Calculations on NaSi3Ge3 (space group Cmc21) with DFT (r2SCAN) yield a formation energy of 0.05 eV per atom.
Calculations on the (100) surface of Sr5S4Se (space group C2/m) (6.1 Å film) with DFT (LDA) yield an electron affinity of 2.53 eV.
With r2SCAN+D4, we obtain for MgCd₆Se₃Te₄ (space group R3m) a calculated widest gap near the Fermi level of 0.789 eV and a calculated gap between filled and empty levels of 0.789 eV.
With vdW-DF-C09, we obtain for a neutral Ge vacancy in Hf4GeSi (space group I422) (24-atom cell, from the pure elements) (remark: doubtful: it includes the strain energy of another functional's geometry) a formation energy of 3.71 eV.
With r2SCAN-L, we obtain for Cd₃S₂Te (space group Fdd2) a calculated band gap of 1.03 eV.
With SevenNet-l3i5 (machine-learned potential), we obtain for Pt3SO3 (space group R-3c) a shear modulus (Hill average) of 25.33 GPa, a Young's modulus (Hill average) of 72.26 GPa, a highest zone-centre vibration of the computed cell of 563.6 cm⁻¹, a Poisson's ratio (Hill average) of 0.426, a longitudinal speed of sound in a polycrystal of 4.224 km/s and a transverse speed of sound in a polycrystal of 1.513 km/s.
Calculations on a two-dimensional (2D) nanosheet of Cu₂MoBr₆ (space group R-3) (2 layers) with r2SCAN+D3(BJ) yield a density of states within about 0.2 eV of the Fermi level of 0.623 states/eV per atom, a spin polarisation near the Fermi level of 98.49 % and a largest spin moment on one atom of 2.012 μB.
With hybrid DFT (HSE06), we obtain for the (110) surface of TiIrCoAl (space group P4mm) (10.6 Å film) a work function of 4.64 eV.
Calculations on the Ir₅Pt (010) surface (space group Cmmm) (17.3 Å film) with HSEsol yield a density of states within about 0.2 eV of the Fermi level of 0.881 states/eV per atom.
With DFT (r2SCAN), we obtain for substitutional Mg on the In site in L12 Pt₃In (space group Pm-3m) (1 in 8) a density of states within about 0.4 eV of the Fermi level of 0.686 states/eV per atom.
Calculations on InSnSb (space group R3m) with PET-MAD-S 1.6 (machine-learned potential) yield a lowest optical phonon at the zone centre (negative if imaginary) of 34.48 cm⁻¹.
Calculations on D022 NbAl₃ (space group I4/mmm) with rev-vdW-DF2 yield a density of states within about 0.4 eV of the Fermi level of 0.181 states/eV per atom.
Calculations on the (10-10) surface of ScPdP (space group P-62m) (5.7 Å film) with DFT (r2SCAN) yield a surface energy of 1.77 J/m².
Calculations on the LaCN₂F (110) surface (space group P2₁/m) (9.4 Å film) with HISS yield an ionization energy of 6.45 eV.
Calculations on the (010) surface of BaMnF4 (space group Cmc21) (7.5 Å film) with r2SCAN+rVV10 (remark: not the ground state) yield an electron affinity of 1.67 eV.
Calculations on substitutional Ga on the Al site in AuAl (space group Cmcm) (1 in 12) with DFT (r2SCAN) yield a density of states within about 0.4 eV of the Fermi level of 0.240 states/eV per atom.